DFT results

We ran SevenNet-l3i5 (machine-learned potential) on La₂InFeO₆ (No. 148) (remark: not the ground state) and found that its bulk modulus K is 113 GPa.
When ScInN₂ (No. 8) is calculated with GGA-PBEsol (remark: without LO-TO splitting), the highest phonon wavenumber at q = 0 (without LO–TO splitting) is 601 cm⁻¹.
When Nb4Ni (C2/m) (on the lattice of Nb4Pd) is calculated with HSE, the electronic DOS in a window of about ±0.2 eV centered on the Fermi energy is 0.733 states/eV per atom.
We ran GGA-PBEsol on Au₄Te₂SeS (No. 8) and found that its V/N is 24.0 Å3/atom.
We ran r²SCAN on Tl₂PbI₃Cl (No. 8) and found that its maximum zone-centre vibrational frequency of the computational cell is 147.3 cm⁻¹.
We ran GGA-PBEsol on RbMgAgTe₂ (No. 119) and found that its calculated Eg is 1.48 eV.
When InSnCrF₆ (No. 143) is calculated with r2SCAN+rVV10 (remark: doubtful), the electron effective mass m* is 1.18 m0.
We ran GGA-PBEsol on Sr₃Al₂As₄ (No. 15) (+1.5% biaxial strain parallel to (100)) and found that its V/N is 26.8 Å3/atom.